- InAlPAs [R3m], (11-20) surface, 4.0 Å film: hybrid DFT (HSE06) conduction band minimum below the vacuum level 3.40 eV
- SiH [P-3m1], two-dimensional (2D) nanosheet, layer count 4: r²SCAN+rVV10 conduction band minimum below the vacuum level 3.02 eV
- Ga2AlSb3(11-20) [P3m1], film 6.6 angstroms in thickness: HSE06@PBE conduction band minimum below the vacuum level 4.41 eV
- La2O2Se(11-20) [P-3m1], film 4.0 angstroms in thickness: DFT-PBE conduction band minimum below the vacuum level 1.91 eV